wurtzite GaN with Sc on 16.7% of the cation sites, with the dopants filling whole columns along c, stress-free, Ga40Sc8N48 cell; r2SCAN+rVV10; density 5.618 g/cm³; effective polar phonon frequency (perpendicular to c) 548 cm-1; effective polar phonon frequency (along c) 502 cm-1
pristine Ru(0001), Ti atom (in Cl2Ti; bonded to 2 Cl, and to 4 Ru of the surface) of the adsorbed product of the step TiCl3* → TiCl2* + Cl* (earlier: TiCl4 dissociates at its bond to Cl), areal coverage of 0.99 per square nanometer; r2SCAN ΔSCF on r2SCAN+rVV10 geometries (remark: not checked against measurements; the product may have lower forms; less sure for a transition metal in a compound); core-level Ti 2p3/2 binding-energy shift (relative to Ti bonded to 4 Cl in gaseous TiCl4, after adding the adsorbate-free surface's work function) -5.65 eV; initial-state part of the Ti 2p3/2 shift (relative to Ti bonded to 4 Cl in gaseous TiCl4, after adding the adsorbate-free surface's work function) -2.18 eV; final-state (screening) part of the Ti 2p3/2 shift (relative to Ti bonded to 4 Cl in gaseous TiCl4, after adding the adsorbate-free surface's work function) -3.47 eV